First-principles data

| crystal | space group | case | theory | CBM depth below vacuum [eV] | experiment |
|---|---|---|---|---|---|
| anatase-type ZrO2 | I41/amd | (001) surface, 13.5 Å film | PW91 | 2.87 | ZrO2 (phase not stated): electron affinity = 2.5 eV |
| monoclinic HfO2(010) | - | 7.7 Å slab | DFT-PBE | 1.64 | HfO2 (phase not stated): electron affinity = 2.7 eV |
| AgKBr2(10-10) | P-3m1, trigonal | 11.0 Å slab | PBE+D3 | 3.26 | - |
| α-CdSO4(100) | - | 9.8 Å slab | HSE06@PBE | 4.15 | - |